Calculated properties

formula & case & functional & remark & isotropic ²⁷Al hyperfine coupling a [MHz] & axial ²⁷Al hyperfine coupling b (A∥ = a + 2b) [MHz] \\
\hline
alpha-Al$_2$O$_3$ & Zr$_{\mathrm{Al}}$–H$_{\mathrm{i}}$ pair, charge -2, spin 1, about C3 symmetry, nucleus: Al with 1 H at 1.61 Å and 6 O at 1.88 to 2.15 Å, 3.4 Å from the atom with the most spin & HSE06 & the isotropic part lacks core polarization & -5.55 & -0.07 \\